DFT results

Calculations on rutile TiO2 with 1 Hf for Ti in 8 formula units ((001) film at +2% biaxial strain, space group P1, the ideal rutile cell's axes a ≤ b) with GGA-PBEsol (remark: the same calculation in r2SCAN+rVV10 missed its lab check; functionals disagree on how polar it is; the cell is polar, so this may be a frozen ferroelectric's response; r2SCAN+rVV10 missed a lab check of how strain shifts anatase's soft mode; undoped rutile TiO2 comes out much too soft) yield a soft TO mode frequency for E ∥ a of 31 1/cm, a b-axis soft-mode frequency of 31 1/cm, a soft phonon frequency for polarization along c of 84 1/cm, a soft-mode fraction of the ionic dielectric tensor component ε_ion,aa of 0.42, a soft-mode fraction of the ionic dielectric tensor component ε_ion,bb of 0.56 and a relative contribution of the soft mode to the lattice dielectric constant along c of 0.44.
Calculations on aluminum- and phosphorus-doped TiO2 anatase (1 Al and 1 P in place of titanium in 8 formula units) (lowest-energy configuration found, zero stress, space group P1, axes of the ideal anatase cell with a ≤ b) with LDA (remark: the same calculation in r2SCAN+rVV10 missed its lab check) yield a soft TO mode frequency for E ∥ a of 292 1/cm, a b-axis soft-mode frequency of 107 1/cm, a soft phonon frequency for polarization along c of 256 1/cm, a soft-mode fraction of the ionic dielectric tensor component ε_ion,aa of 0.20, a soft-mode fraction of the ionic dielectric tensor component ε_ion,bb of 0.11 and a relative contribution of the soft mode to the lattice dielectric constant along c of 0.18.
Calculations on Ba3Hf2O7 (Ruddlesden-Popper) (epitaxial (001) film at 0% misfit strain, I4/mmm symmetry, axes referred to the undistorted Ruddlesden-Popper cell, a ≤ b) with GGA-PBEsol (remark: the same calculation in r2SCAN+rVV10 missed its lab check; r2SCAN+rVV10 missed a lab check of how strain shifts anatase's soft mode) yield a soft TO mode frequency for E ∥ a of 99 1/cm, a b-axis soft-mode frequency of 99 1/cm, a soft phonon frequency for polarization along c of 121 1/cm, a soft-mode fraction of the ionic dielectric tensor component ε_ion,aa of 0.26, a soft-mode fraction of the ionic dielectric tensor component ε_ion,bb of 0.26 and a relative contribution of the soft mode to the lattice dielectric constant along c of 0.27.
With LDA, we obtain for Ga-substituted BaTiO3 perovskite (2 Ga replacing Ti, 1 O vacancy, 8-f.u. cell) (lowest-energy configuration found, zero stress, space group P4mm, pseudocubic axes with a ≤ b ≤ c) (remark: the same calculation in r2SCAN+rVV10 missed its lab check; the cell is polar, so this may be a frozen ferroelectric's response) a soft TO mode frequency for E ∥ a of 99 1/cm, a b-axis soft-mode frequency of 99 1/cm, a soft phonon frequency for polarization along c of 162 1/cm, a soft-mode fraction of the ionic dielectric tensor component ε_ion,aa of 0.75, a soft-mode fraction of the ionic dielectric tensor component ε_ion,bb of 0.75 and a relative contribution of the soft mode to the lattice dielectric constant along c of 0.17.
With r2SCAN+rVV10, we obtain for perovskite CaTiO3 with 1 Ti replaced by Hf in a supercell of 8 formula units (stress-free, space group P1, pseudocubic axes a ≤ b ≤ c) (remark: this method missed its lab check; functionals disagree on how polar it is; the cell is polar, so this may be a frozen ferroelectric's response) a soft TO mode frequency for E ∥ a of 82 1/cm, a b-axis soft-mode frequency of 86 1/cm, a soft phonon frequency for polarization along c of 82 1/cm, a soft-mode fraction of the ionic dielectric tensor component ε_ion,aa of 0.30, a soft-mode fraction of the ionic dielectric tensor component ε_ion,bb of 0.29 and a relative contribution of the soft mode to the lattice dielectric constant along c of 0.17.
With r2SCAN+rVV10, we obtain for rutile TiO2 with 2 Y for Ti and 1 O vacancy in 8 formula units (lowest arrangement found, (101) film clamped to the lattice of IrO2, space group P1, the ideal rutile cell's axes) (remark: this method missed its lab check; the rutile cell is partly reconstructed; the cell is polar, so this may be a frozen ferroelectric's response; r2SCAN+rVV10 missed a lab check of how strain shifts anatase's soft mode; undoped rutile TiO2 comes out much too soft) a soft TO mode frequency for E ∥ a of 88 1/cm, a b-axis soft-mode frequency of 88 1/cm, a soft phonon frequency for polarization along c of 88 1/cm, a soft-mode fraction of the ionic dielectric tensor component ε_ion,aa of 0.14, a soft-mode fraction of the ionic dielectric tensor component ε_ion,bb of 0.18 and a relative contribution of the soft mode to the lattice dielectric constant along c of 0.42.
Calculations on a perovskite superlattice with SrTiO3 and BaTiO3 layered parallel to the (001) plane (1 and 1 cation planes in turn, stress-free, space group Cm, pseudocubic axes a ≤ b) with LDA (remark: the same calculation in r2SCAN+rVV10 missed its lab check; the cell is polar, so this may be a frozen ferroelectric's response; omits the quantum motion that keeps real SrTiO3 non-polar) yield a soft TO mode frequency for E ∥ a of 88 1/cm, a b-axis soft-mode frequency of 88 1/cm, a soft phonon frequency for polarization along c of 89 1/cm, a soft-mode fraction of the ionic dielectric tensor component ε_ion,aa of 0.41, a soft-mode fraction of the ionic dielectric tensor component ε_ion,bb of 0.41 and a relative contribution of the soft mode to the lattice dielectric constant along c of 0.74.
With r2SCAN+rVV10, we obtain for rutile TiO2 with 1 La for Ti and 1 F for O in 8 formula units (lowest arrangement found, stress-free, space group P1, the ideal rutile cell's axes a ≤ b) (remark: this method missed its lab check; the rutile cell is partly reconstructed; the cell is polar, so this may be a frozen ferroelectric's response; undoped rutile TiO2 comes out much too soft) a soft TO mode frequency for E ∥ a of 222 1/cm, a b-axis soft-mode frequency of 222 1/cm, a soft phonon frequency for polarization along c of 114 1/cm, a soft-mode fraction of the ionic dielectric tensor component ε_ion,aa of 0.39, a soft-mode fraction of the ionic dielectric tensor component ε_ion,bb of 0.27 and a relative contribution of the soft mode to the lattice dielectric constant along c of 0.21.
With r2SCAN+rVV10, we obtain for Y-doped anatase TiO2 with 4 Y substituting for Ti and 2 oxygen vacancies per 8 formula units (most stable of the configurations tested, unstressed C2/c structure, axes as in ideal anatase with a ≤ b) (remark: this method missed its lab check; the anatase cell is probably only metastable; the anatase cell is partly reconstructed) a soft TO mode frequency for E ∥ a of 319 1/cm, a b-axis soft-mode frequency of 124 1/cm, a soft phonon frequency for polarization along c of 116 1/cm, a soft-mode fraction of the ionic dielectric tensor component ε_ion,aa of 0.28, a soft-mode fraction of the ionic dielectric tensor component ε_ion,bb of 0.25 and a relative contribution of the soft mode to the lattice dielectric constant along c of 0.13.
Calculations on perovskite NaTaO3 ((001) film at -3% biaxial strain, space group Pna21, pseudocubic axes a ≤ b) with LDA (remark: the same calculation in r2SCAN+rVV10 missed its lab check; the cell is polar, so this may be a frozen ferroelectric's response; r2SCAN+rVV10 missed a lab check of how strain shifts anatase's soft mode; the soft mode is very sensitive to the pseudopotentials) yield a soft TO mode frequency for E ∥ a of 99 1/cm, a b-axis soft-mode frequency of 99 1/cm, a soft phonon frequency for polarization along c of 64 1/cm, a soft-mode fraction of the ionic dielectric tensor component ε_ion,aa of 0.25, a soft-mode fraction of the ionic dielectric tensor component ε_ion,bb of 0.25 and a relative contribution of the soft mode to the lattice dielectric constant along c of 0.66.
Calculations on TiO2 with a rutile-type crystal structure ((100) film strained 50% of the way to the lattice of MoO2, space group Pnnm, the ideal rutile cell's axes) with LDA (remark: the same calculation in r2SCAN+rVV10 missed its lab check; r2SCAN+rVV10 missed a lab check of how strain shifts anatase's soft mode; undoped rutile TiO2 comes out much too soft) yield a soft TO mode frequency for E ∥ a of 146 1/cm, a b-axis soft-mode frequency of 125 1/cm, a soft phonon frequency for polarization along c of 158 1/cm, a soft-mode fraction of the ionic dielectric tensor component ε_ion,aa of 0.96, a soft-mode fraction of the ionic dielectric tensor component ε_ion,bb of 0.98 and a relative contribution of the soft mode to the lattice dielectric constant along c of 1.
Calculations on anatase TiO2 with 1 Nd for Ti and 1 interstitial H in 8 formula units (lowest arrangement found, stress-free, space group P1, the ideal anatase cell's axes a ≤ b) with LDA (remark: the same calculation in r2SCAN+rVV10 missed its lab check; the cell is polar, so this may be a frozen ferroelectric's response) yield a soft TO mode frequency for E ∥ a of 131 1/cm, a b-axis soft-mode frequency of 266 1/cm, a soft phonon frequency for polarization along c of 262 1/cm, a soft-mode fraction of the ionic dielectric tensor component ε_ion,aa of 0.20, a soft-mode fraction of the ionic dielectric tensor component ε_ion,bb of 0.16 and a relative contribution of the soft mode to the lattice dielectric constant along c of 0.13.